{"formula": "monoclinic Al₆WTi", "sg": "C2/m", "case": "(010) facet, 9.5 Å film", "xc": "MACE-MPA-0 (machine-learned potential)", "surface energy [J/m²]": 1.82}
{"formula": "B2 GaNi", "sg": "Pm3̄m", "case": "neutral Ni vacancy (V_{Ni}), 32-atom cell", "xc": "BLYP", "mean density of states in a window of roughly ±0.4 eV centred on EF [states/eV per atom]": 0.483}
{"formula": "orthorhombic LiNaH₄N₂", "sg": "Fdd2", "xc": "HSEsol", "calculated band gap [eV]": 3.59}
{"formula": "trigonal Sn₂CuAu", "sg": "P3̄m1", "xc": "PET-OMAD-S (machine-learned potential)", "wavenumber of the lowest-lying optical phonon at the Brillouin zone centre (negative if imaginary) [cm^-1]": 81.46}
{"formula": "hexagonal cadmium(II) sulfide (CdS)", "sg": "P6₃mc", "case": "(101̄0) facet, 3.6 Å film", "xc": "PBE", "calculated band gap [eV]": 1.82, "measured": "bulk CdS (cubic, F-43m): band gap = 2.5 eV (direct)"}
{"formula": "rhombohedral ordered CdS₀.₅Se₀.₅", "sg": "R3m", "case": "Sb atom occupying a Se lattice site (Sb_{Se}), 1 in 7", "xc": "PBE", "remark": "doubtful: the moment doesn't fit the electron count, so bands are partly filled on this k-mesh", "total spin magnetic moment of the cell [μB]": 0.857, "largest atomic spin magnetic moment [μB]": 0.166}
{"formula": "trigonal NiCo₂Si₆", "sg": "P3̄m1", "xc": "r2SCAN+SOC", "mean density of states in a window of roughly ±0.4 eV centred on EF [states/eV per atom]": 0.219}
{"formula": "monoclinic NiPdGeSi", "sg": "P2₁", "case": "Pt atom occupying a Ni lattice site (Pt_{Ni}), 1 in 8", "xc": "PBEsol", "mean density of states in a window of roughly ±0.4 eV centred on EF [states/eV per atom]": 0.333}
{"formula": "hexagonal ordered InSe₀.₅S₀.₅", "sg": "P6₃mc", "xc": "LDA", "hole effective mass (harmonic mean over directions) [mₑ]": 0.129}
{"formula": "monoclinic zinc(II) sulfide (ZnS)", "sg": "Cm", "case": "neutral Zn vacancy (V_{Zn}) (site 6 of 7), 42-atom cell, Zn-rich", "xc": "WC", "remark": "doubtful: it includes the strain energy of another functional's geometry", "formation energy E_f [eV]": 4.06}
{"formula": "In2TeS", "sg": "Pmn21", "case": "(100) surface, 4.3 Å film", "xc": "PBE", "ionization potential (IP) [eV]": 5.49}
{"formula": "PbSbS2Br", "sg": "C2/m", "case": "(100) surface, 20.5 Å film", "xc": "PBE", "calculated band gap [eV]": 0.73}
{"formula": "monoclinic AlGa₂PAs₂", "sg": "Cm", "case": "(010) facet, 7.9 Å film", "xc": "SevenNet-l3i5 (machine-learned potential)", "surface energy [J/m²]": 0.66}
{"formula": "orthorhombic NiPdSi₂", "sg": "Pmn2₁", "case": "neutral Si vacancy (V_{Si}) (site 1 of 2), 32-atom cell, from the pure elements", "xc": "SevenNet-l3i5 (machine-learned potential)", "formation energy E_f [eV]": 0.94}
{"formula": "rhombohedral bismuth(III) telluride (Bi₂Te₃)", "sg": "R3̄m", "case": "ultrathin sheet, 1 layer", "xc": "HSE06", "ionization potential (IP) [eV]": 5.74, "measured": "Bi2Te3 (R-3m): ionisation energy = 5.3 eV (photoemission threshold)"}
{"formula": "SiSSe", "sg": "P3m1", "case": "sheet, 1 layer", "xc": "r2SCAN+D3(BJ)", "remark": "doubtful", "ionization potential (IP) [eV]": 6.26}